Crystal  Symmetry  Case  Theory  Remark  Static dielectric constant
Rb2AuCuSe2  C2/m  +2% uniaxial strain along [100], other dimensions held  r2SCAN  -  7.5
CsNaLi2Se2  P4mm  -  PBEsol  -  8.8
orthorhombic Ca2PdO4  Cmmm  -  PBEsol  -  10.6
tetragonal Mg2CdZnTe4  P-4m2  +3% biaxial strain in the (110) plane  LDA+U  doubtful  9.8
MgZnGeSe2S2  C2  -  r2SCAN  -  8.5
rhombohedral IGZO  R3m  -0.75% uniaxial strain along [1-100]  PBEsol  doubtful  11.5
tetragonal Na3H2At  I4/mmm  -1% biaxial strain in the (001) plane  r2SCAN  -  10.0
SrCd2TeO6  R-3  -  r²SCAN+D4  -  15.9
tetragonal MgZnGeS4  I-4  +1.2% uniaxial strain along [110]  r2SCAN  -  7.9
Al3P2As  P3m1  -  PBEsol  -  10.9
rhombohedral CdAl4As4Se  R3m  -  r2SCAN  -  10.3
rhombohedral RbAg2RhF6  R-3  -0.8% biaxial strain in the (11-20) plane  r2SCAN  -  6.2